When Ni$_3$GeSi$_2$ in P2$_1$/m is calculated with rev-vdW-DF2, the density of states within about 0.4 eV of the Fermi level is 0.325 states/eV per atom.
When a V$_\text{Ti}$ (q = 0) center in PtNb$_2$Ti in P4$_2$/mmc (32 atoms per supercell) is calculated with HSE, the density of states within about 0.4 eV of the Fermi level is 0.602 states/eV per atom.
We ran r²SCAN+SOC on a Hg$_\text{Au}$ center in CuAu$_3$ in Pm$\bar{3}$m (16.7% Hg substitution) and found that its density of states within about 0.4 eV of the Fermi level is 0.288 states/eV per atom.
When the neutral Al vacancy (V_Al) (next to 8 Al, 1 Mo, 1 Ti and 2 W) in TiWMoAl9 in Fmm2, #42 (36-site supercell) is calculated with HSE, the density of states within about 0.4 eV of the Fermi level is 0.182 states/eV per atom.
We ran HSE on a V$_\text{Mg}$ (q = 0) center in Ni$_4$TiMg in F$\bar{4}$3m (24 atoms per supercell) and found that its density of states within about 0.4 eV of the Fermi level is 0.527 states/eV per atom.
When a Sn$_\text{As}$ center in NbTaCAs in P$\bar{3}$m1 (1 of 8 replaced) is calculated with r²SCAN+SOC, the density of states within about 0.4 eV of the Fermi level is 0.322 states/eV per atom.
When InTi$_2$N MAX phase is calculated with rev-vdW-DF2, the density of states within about 0.4 eV of the Fermi level is 0.536 states/eV per atom.
When an Al$_\text{Au}$ (q = 0) center in AlAgAu$_2$ in P4/mmm (32 atoms per supercell) is calculated with r²SCAN+SOC, the density of states within about 0.4 eV of the Fermi level is 0.269 states/eV per atom.
When PdScY in Pnma is calculated with HISS, the density of states within about 0.4 eV of the Fermi level is 0.829 states/eV per atom.
When a V$_\text{Pd}$ (q = 0) center in Pd$_2$ZrSr in P4/mmm (32 atoms per supercell) is calculated with r²SCAN, the density of states within about 0.4 eV of the Fermi level is 0.608 states/eV per atom.
When a Rb$_\text{Ba}$ center in barium silicide (BaSi$_2$) in P6/mmm (1 of 12 replaced) is calculated with GGA-PBEsol, the density of states within about 0.4 eV of the Fermi level is 0.530 states/eV per atom.
When CrV$_5$ in Cmmm is calculated with GGA-PBEsol, the density of states within about 0.4 eV of the Fermi level is 1.405 states/eV per atom.
When Zr substituting for La (3-fold site) in La7Pt2Te2 in Imm2 (1 in 21) is calculated with HISS, the density of states within about 0.4 eV of the Fermi level is 0.745 states/eV per atom.
When Sn$_3$Ge$_2$Si$_7$ in Cm is calculated with MS-B86bl (remark: doubtful: the average over energy may be far from the value at the Fermi level itself, and can even change the other way), the density of states within about 0.4 eV of the Fermi level is 0.088 states/eV per atom.
We ran WC on BiSc$_2$Se in C2/m and found that its density of states within about 0.4 eV of the Fermi level is 0.528 states/eV per atom.
When Mg6AuBi2 in P-62m is calculated with LDA, the density of states within about 0.4 eV of the Fermi level is 0.280 states/eV per atom.
We ran r²SCAN on a V$_\text{Sc}$ (q = 0) center (next to 8 Mg and 4 Sc) in HfSc$_4$Mg$_3$ in P4/mmm (32 atoms per supercell) and found that its density of states within about 0.4 eV of the Fermi level is 1.023 states/eV per atom.
When ordered BaIn$_{3.5}$Al$_{0.5}$ in P$\bar{4}$m2 is calculated with MS-PBEl, the density of states within about 0.4 eV of the Fermi level is 0.296 states/eV per atom.
We ran r²SCAN on a Lu$_\text{Ti}$ center in SnTi$_3$ in Pm$\bar{3}$m (1 of 24 replaced) and found that its density of states within about 0.4 eV of the Fermi level is 1.319 states/eV per atom.
When a V$_\text{Al}$ (q = 0) center (next to 6 Al, 3 Cu and 3 Ti) in AlCuTi$_2$ in P3m1 (32 atoms per supercell) is calculated with GGA-PBEsol, the density of states within about 0.4 eV of the Fermi level is 0.996 states/eV per atom.
When HfZr2W3N6 in P3 is calculated with HSE, the density of states within about 0.4 eV of the Fermi level is 0.113 states/eV per atom.
When a B$_\text{C}$ center (site 1 of 3) in V$_2$Nb$_2$C$_3$ in R3m (1 of 12 replaced) is calculated with optB88-vdW, the density of states within about 0.4 eV of the Fermi level is 0.618 states/eV per atom.
When a Ta$_\text{Nb}$ center (site 2 of 2) in TiNb$_2$SiC$_4$ in P3m1 (1 of 8 replaced) is calculated with GGA-PBEsol, the density of states within about 0.4 eV of the Fermi level is 0.425 states/eV per atom.
We ran HSE on a H$_\text{i}$ (q = 0) center in WTa$_3$ in R$\bar{3}$m (32 atoms per supercell) and found that its density of states within about 0.4 eV of the Fermi level is 0.838 states/eV per atom.